Calculated properties

Compound, Space group, System, Theory, Remark, Result
(010)-oriented Ga2PSb surface, #8, 6.1 Å slab, HSE06, -, calculated Eg 0.74 eV
Ni4Ti3, #148, "Zr_Ni center (8-fold site), 12.5% Zr-doped", AM05, -, density of states within about 0.4 eV of the Fermi energy 1.093 states/eV per atom
HfVCo4, F-43m, "neutral Hf vacancy, 24-atom cell, from the pure elements", SevenNet-0 (machine-learned potential), -, E_form 3.29 eV
Hf2ZnC, P21/m, "neutral Zn vacancy, 32-atom cell", HSE06, -, density of states within about 0.4 eV of the Fermi energy 0.332 states/eV per atom
InS, R-3m, "sheet, 3 layers", HSE06+D3, -, IP 6.47 eV
Ti3TaSi2Ge2, #25, "Zr_Ta center, 1 of 4 replaced", r2SCAN+SOC, doubtful: it includes the strain energy of another functional's geometry, substitutional energy -0.72 eV
(11-20)-oriented CdMgSeTe surface, #160, 4.4 Å slab, GW (G₀W₀@PBEsol), -, calculated minimum direct band gap 4.442 eV
Fe6SiGe2, P-62m, -, PBEsol, -, elastic modulus C13 172.4 GPa; elastic modulus C33 192.8 GPa; elastic modulus C44 98.12 GPa; largest local spin magnetic moment μ_spin 2.284 μ_B; Voigt-Reuss-Hill Poisson ratio ν_VRH 0.347; longitudinal wave speed cL in a polycrystal 5.947 km s⁻¹
Ca2PF, #59, -, SevenNet-l3i5 (machine-learned potential), -, volume 22.0 Å³/atom
CaScPt2Al, I-4m2, "(100) surface, 8.3 Å film", PBEsol, -, γ_surf 1.23 J m-2
Sc6TeO12, R-3, "Y substituting for Sc, 1 in 12", HSE06, -, calculated largest Eg near the Fermi energy 5.528 eV; calculated energy gap between occupied and unoccupied states 5.528 eV
SnHfO4, #119, "Vac_O^× center (next to 1 Hf and 2 Sn), vs. pure elements, 30 atoms/cell", r2SCAN, -, E_form 4.83 eV
AgLuCs2Cl6, #225, "Vac_Cl^× center, vs. pure elements, 40 atoms/cell", MACE-MPA-0 (machine-learned potential), -, E_form 3.30 eV
PuOsB4, Cmmm, -, r2SCAN-L, not the ground state, net magnetic moment μ 0.76 μ_B/atom
(101)-oriented Al3Fe4 surface, #139, 8.7 Å slab, rev-vdW-DF2, -, workfunction 4.27 eV
(001)-oriented Ni4YP2 surface, #136, 3.6 Å slab, PBEsol, -, calculated Eg 0.00 eV
6R-TaSe2, R3m, "Ti substituting for Ta (site 1 of 2), 1 in 8", rVV10, "doubtful: the cells may differ in a second way, such as a distortion that only some of them made, so their differences needn't come from the stated change", density of states within about 0.4 eV of the Fermi energy 0.558 states/eV per atom
Ca2MgIn6, P-3m1, "(10-10) surface, 11.1 Å film", rev-vdW-DF2, doubtful, density of states within about 0.2 eV of the Fermi energy 0.405 states/eV per atom
Ni3Cu2Al, C2/m, -, PBEsol, -, calculated Eg 0.00 eV
Mg3Ga, R-3m, "neutral Ga vacancy (site 2 of 2), 32-atom cell, Mg-rich", PBEsol, -, E_form 1.01 eV
M-fergusonite NbLuO4, -, "Mn_Lu center, 1 of 4 replaced", PBEsol, -, total spin magnetic moment of the cell 4 μ_B; largest local spin magnetic moment μ_spin 3.300 μ_B
Pd2TeSe2S, #4, -, PBEsol, -, E_f -0.27 eV/atom
TiCu3Al2, P63/mmc, "Zn substituting for Al, 1 in 12", SevenNet-0 (machine-learned potential), -, substitutional energy 0.35 eV
Co2VSi3, #160, "Pt_Co center (next to 7 Si and 1 V), 1 of 8 replaced", MS1, doubtful: it includes the strain energy of another functional's geometry, substitutional energy -0.77 eV